solid Ir (space group Fm-3m), etch reaction Ir(s) + 3 HCOOH(g) → Ir(HCOO)3(g) + 1.5 H2(g)
functional: r²SCAN+rVV10
overall reaction energy per atom removed: 3.03 eV

glassy In₂O₃, In atom (bonded to 5 O; to 6 O without the defect; 2.52 Å from the defect) at an O vacancy (charge +2; the missing O was bonded to 3 In; nearest metals In at 2.5 Å, In at 2.7 Å, In at 2.8 Å, In at 2.9 Å and In at 3.6 Å)
functional: HSE06 on r²SCAN geometries
remark: such values missed their lab check, which had only other elements; a learned potential made the glass
quadrupole coupling C_Q of ¹¹⁵In: 281 MHz

V_O containing one H in amorphous In_1Ga_2Zn_1O_x, EF at the CBM, chemical potentials referenced to ½O₂ and ½H₂
functional: HISS
remark: a learned potential made the glass; not checked against measurements; some of its traps are shallow in r2SCAN, and may ionise in a larger cell
standard deviation over sites of the formation energy (charge -1): 0.54 eV

BuSH adsorbed on bare NiAl(110), 1.08 intact molecules per nm²
functional: r²SCAN+rVV10
remark: this method missed its lab check
adsorption energy (negative if bound): -0.97 eV